{"formula": "TaNbS2Cl2", "sg": "P3m1", "xc": "vdW-DF-cx", "mean atomic volume [Å³/atom]": 19.0}
{"formula": "Sn2(SO4)F2", "sg": "P2, no. 3", "xc": "r2SCAN+rVV10", "mean atomic volume [Å³/atom]": 15.1}